DFT results

At the optB86b-vdW level, rhombohedral Bi (R-3m) (remark: doubtful) shows a DOS within ~0.2 eV of EF of 0.054 states/eV per atom.